1. CoPdNi2 [#10]: PET-OMat-S (machine-learned potential) arithmetic mean of the Voigt and Reuss shear moduli 86.07 GPa, Hill-averaged Young's modulus 221.8 GPa, highest zone-center phonon frequency of the computed cell 280.3 cm-1
2. NbMoCr2Al2C2 [#156], (1,1) superlattice: PET-OMat-S (machine-learned potential) arithmetic mean of the Voigt and Reuss shear moduli 105.8 GPa, Hill-averaged Young's modulus 261.9 GPa, highest zone-center phonon frequency of the computed cell 634.1 cm-1, Poisson's ratio (Voigt–Reuss–Hill average) 0.238, vL (polycrystal) 7.131 km s⁻¹, speed of sound (shear waves, polycrystal) 4.180 km s⁻¹
3. AgAlSeS [#81], (2,2) superlattice: PET-OMAD-S (machine-learned potential) arithmetic mean of the Voigt and Reuss shear moduli 17.89 GPa, Hill-averaged Young's modulus 49.09 GPa
4. Pd2PbGe [#31]: PET-OMat-S (machine-learned potential) arithmetic mean of the Voigt and Reuss shear moduli 26.97 GPa, Hill-averaged Young's modulus 73.81 GPa, highest zone-center phonon frequency of the computed cell 208.1 cm-1, Poisson's ratio (Voigt–Reuss–Hill average) 0.368, vL (polycrystal) 3.493 km s⁻¹, speed of sound (shear waves, polycrystal) 1.595 km s⁻¹
5. Li4BaNaSi2 [#25], (1,1) superlattice: PET-MAD-S 1.6 (machine-learned potential) arithmetic mean of the Voigt and Reuss shear moduli 18.48 GPa, Hill-averaged Young's modulus 45.14 GPa, highest zone-center phonon frequency of the computed cell 407.7 cm-1, Poisson's ratio (Voigt–Reuss–Hill average) 0.221, vL (polycrystal) 4.781 km s⁻¹, speed of sound (shear waves, polycrystal) 2.860 km s⁻¹
6. Ta3AsP2 [#44]: SevenNet-0 (machine-learned potential) arithmetic mean of the Voigt and Reuss shear moduli 61.29 GPa, Hill-averaged Young's modulus 164.9 GPa, highest zone-center phonon frequency of the computed cell 351.6 cm-1, Poisson's ratio (Voigt–Reuss–Hill average) 0.346, vL (polycrystal) 4.788 km s⁻¹, speed of sound (shear waves, polycrystal) 2.326 km s⁻¹
7. KLaTiRuO6 [#99], (1,1) superlattice: MACE-MPA-0 (machine-learned potential) arithmetic mean of the Voigt and Reuss shear moduli 64.94 GPa, Hill-averaged Young's modulus 173.0 GPa, highest zone-center phonon frequency of the computed cell 702.6 cm-1, Poisson's ratio (Voigt–Reuss–Hill average) 0.332, vL (polycrystal) 6.775 km s⁻¹, speed of sound (shear waves, polycrystal) 3.397 km s⁻¹
8. TiMo2RuCN [Pmm2], 2 + 2 superlattice: PET-OMAD-S (machine-learned potential) arithmetic mean of the Voigt and Reuss shear moduli 118.1 GPa, Hill-averaged Young's modulus 305.2 GPa, Poisson's ratio (Voigt–Reuss–Hill average) 0.292, vL (polycrystal) 6.809 km s⁻¹, speed of sound (shear waves, polycrystal) 3.689 km s⁻¹, θD from elastic constants 539.9 K
9. Al2SbAs [P-4m2], 3 + 3 superlattice: DFT-LDA arithmetic mean of the Voigt and Reuss shear moduli 36.53 GPa, Hill-averaged Young's modulus 92.14 GPa
10. Pb2Si2CGe3 [#25]: MACE-MPA-0 (machine-learned potential) arithmetic mean of the Voigt and Reuss shear moduli 8.56 GPa, Hill-averaged Young's modulus 24.11 GPa, highest zone-center phonon frequency of the computed cell 577.8 cm-1, Poisson's ratio (Voigt–Reuss–Hill average) 0.408, vL (polycrystal) 2.938 km s⁻¹, speed of sound (shear waves, polycrystal) 1.157 km s⁻¹
11. Co2PdPtNi2 [#156], (1,1) superlattice: EAM (force field) arithmetic mean of the Voigt and Reuss shear moduli 57.02 GPa, Hill-averaged Young's modulus 154.2 GPa, c11 271.9 GPa, c12 138.8 GPa, c13 117.0 GPa, c33 275.6 GPa
12. HgZnTeSe [R3m]: Stillinger-Weber (force field) arithmetic mean of the Voigt and Reuss shear moduli 19.13 GPa, Hill-averaged Young's modulus 51.47 GPa, c11 77.23 GPa, c12 41.55 GPa, c13 42.50 GPa, c33 94.40 GPa